r²SCAN gives SnSi6 in P21/m a density of 3.12 g/cm³, an energy above competing phases of 60 meV/atom, a cohesive energy of 4.41 eV/atom and a states at Fermi level of 0.06 per eV per atom.
r²SCAN gives Cs3 N2 Pr1 in C2/m, No. 12 (remark: 4f moments left out) a net magnetic moment of 0.00 μB/atom.
r²SCAN predicts that Li1 Mn1 Pd2 in P6̄m2, No. 187 has a largest atomic moment of 4.05 μB, a magnetisation of 0.00 T, a size of the spin polarisation at Fermi level of 0.00 % and a lead of parallel spins over the best other order of -140 meV per magnetic atom.
r²SCAN predicts that Hf4PtSi5 in Pmmn has a net magnetic moment of 0.00 μB/atom.
r²SCAN gives Fe2Ga2Ge3 in P-4m2 a volume of 17.8 Å³/atom.
r²SCAN gives Al4 Ga1 N5 in P2₁, No. 4 a volume of 10.6 Å³/atom.
r²SCAN gives B4 Fe8 Ho3 Mn3 in P6/mmm, No. 191 (remark: 4f moments left out) a net magnetic moment of 1.36 μB/atom.
r²SCAN predicts that Hf1 O6 W2 in P2₁/c, No. 14 has a formation energy of -2.65 eV/atom.
r2SCAN+rVV10 gives MgSb5 in P-3m1 a formation energy of -0.11 eV/atom.
r²SCAN predicts that Ba1 In1 K1 La1 N4 Sc1 in P4/nmm, No. 129 (remark: the magnetic order is undecided) has a largest atomic moment of 0.08 μB, a magnetisation of 0.02 T, a size of the spin polarisation at Fermi level of 60 % and a lead of parallel spins over the best other order of -0.1 meV per magnetic atom.
HSE06, with r2SCAN's spin-orbit correction gives Be1 In4 Te9 Zn2 in C2, No. 5 (light: sun, lifetime: 1, gap: HSE06, bands: semilocal) a computed band gap in the cell of 1.37 eV.
r2SCAN+rVV10 gives Nb4 S5 in R3m, No. 160 a volume of 16.8 Å³/atom.
r²SCAN gives Hf2 Mn3 Si1 in R3̄m, No. 166 a volume of 15.1 Å³/atom.
r²SCAN predicts that Cu1 O2 Ru1 in P2₁/m, No. 11 has a volume of 11.3 Å³/atom.
r²SCAN gives Ag3 Hf1 O5 Rh1 in Pc, No. 7 a formation energy of -1.44 eV/atom.
r²SCAN gives the (011̄1) Ni1 Pd4 surface in P3̄m1, No. 164 a surface energy of 1.61 J/m2.